{"compound": "BeP4Si2Zn(001) surface", "space_group": "I-4", "system": "terminated by a half layer of ZnSi, with 2 P beneath", "method": "r2SCAN meta-GGA", "γ_avg [J/m²]": 1.38, "energy of the lowest unoccupied surface state below the CBM [eV]": 0.71, "average isotropic surface stress (positive = tensile) [N/m]": 1.8}
{"compound": "C2NZr8(110) surface", "space_group": "C2/m", "system": "N-terminated, with Zr beneath and, on the other side, Zr-terminated, with Zr and Zr beneath", "method": "r2SCAN meta-GGA", "γ_avg [J/m²]": 2.14, "average isotropic surface stress (positive = tensile) [N/m]": 1.9}
{"compound": "CuNiScSi2(001) surface", "space_group": "I-4m2", "system": "terminated by a half layer of Sc, with Si beneath", "method": "r2SCAN meta-GGA", "γ_avg [J/m²]": 2.00, "average isotropic surface stress (positive = tensile) [N/m]": 0.6}
{"compound": "Mg7Sn(101) surface", "space_group": "I4/mmm", "system": "Mg-terminated, with Mg, Mg, Mg, Mg, Mg and Sn beneath and, on the other side, Mg-terminated, with Sn beneath", "method": "r2SCAN meta-GGA", "γ_avg [J/m²]": 0.79, "average isotropic surface stress (positive = tensile) [N/m]": 1.0}
{"compound": "AuInTi(100) surface", "space_group": "F-43m", "system": "Au-terminated, with TiIn beneath and, on the other side, TiIn-terminated, with Au beneath", "method": "r2SCAN meta-GGA", "γ_avg [J/m²]": 1.76, "average isotropic surface stress (positive = tensile) [N/m]": 0.3}
{"compound": "AuIn2(001) surface", "space_group": "P21/m", "system": "terminated by a half layer of In, with Au beneath and, on the other side, terminated by a half layer of In, with In beneath", "method": "r2SCAN meta-GGA", "γ_avg [J/m²]": 0.62, "average isotropic surface stress (positive = tensile) [N/m]": 0.7}
{"compound": "Cr2GeS4", "space_group": "Fd-3m", "system": "(110) surface, ending in CrGeS2 over S and, on the other side, ending in S over Cr", "method": "r2SCAN meta-GGA", "γ_avg [J/m²]": 0.60, "average isotropic surface stress (positive = tensile) [N/m]": 0.5}
{"compound": "MgCu4In", "space_group": "F-43m", "system": "(111) surface, ending in In over Cu and, on the other side, ending in 3 Cu over Mg", "method": "r2SCAN meta-GGA", "γ_avg [J/m²]": 1.37, "average isotropic surface stress (positive = tensile) [N/m]": 0.3}
{"compound": "Ga2MgN4Sn(110) surface", "space_group": "I-42m", "system": "MgSnN2-terminated, with Ga2N2 beneath and, on the other side, Ga2N2-terminated, with MgSnN2 beneath", "method": "r2SCAN meta-GGA", "γ_avg [J/m²]": 1.86, "offset of occupied surface levels above the VB edge [eV]": 0.28, "energy of the lowest unoccupied surface state below the CBM [eV]": 0.15, "average isotropic surface stress (positive = tensile) [N/m]": -0.3}
{"compound": "Cu2InGaSe4", "space_group": "I-4", "system": "(110) surface, ending in CuInSe2 over Se and, on the other side, ending in Se over CuGa", "method": "r2SCAN meta-GGA", "γ_avg [J/m²]": 0.42, "average isotropic surface stress (positive = tensile) [N/m]": 0.4}
{"compound": "InCr2Se4", "space_group": "Fd-3m", "system": "(311) surface, ending in Cr (out of 3 Cr) over 2 Se and, on the other side, ending in Se over Se, In, 2 Cr (out of 3 Cr) and In", "method": "r2SCAN meta-GGA", "γ_avg [J/m²]": 0.47, "average isotropic surface stress (positive = tensile) [N/m]": 1.2}
{"compound": "Mn2Ti(10-11) surface", "space_group": "P63/mmc", "system": "Ti-terminated, with 2 Mn beneath and, on the other side, TiMn-terminated, with Mn beneath", "method": "r2SCAN meta-GGA", "γ_avg [J/m²]": 2.29, "average isotropic surface stress (positive = tensile) [N/m]": -0.1}